Simulation summary

Within r2SCAN+U, the (0001) face of Cr2O12S3 (R-3, No. 148) (terminated by Cr over 3 O) is found to have a position of filled surface states above the valence band edge of 0.12 eV, an empty surface state depth below EC of 1.33 eV and a half the trace of the surface stress tensor (tensile positive) of -0.4 N/m.
Within r2SCAN+rVV10, the (011) surface of Cs3HgBr5 (Pnma) (ending in Br over Br and Cs) is found to have a position of filled surface states above the valence band edge of 0.40 eV and a half the trace of the surface stress tensor (tensile positive) of -0.1 N/m.